Calculated properties

With r2SCAN+U, we obtain for BaEr2NiO5 [Immm, No. 71] a formation energy per atom of -3.18 eV per atom. With r2SCAN, we obtain for Ta4C2N [R-3m] a formation energy per atom of -0.82 eV per atom. Calculations on CaY5In3 [P6_3/mcm, No. 193] with r2SCAN yield a nearest-neighbour Y–In distance of 3.10 Å, a distance between nearest calcium atoms of 3.41 Å and a distance between nearest yttrium atoms of 3.41 Å. With r2SCAN, we obtain for RbNa2Si17 [Fd-3m, No. 227] a reflectance at 450 nm of 37 %, a reflectance at 550 nm of 30 %, a reflectance at 633 nm of 23 % and a reflectance at 650 nm of 22 %.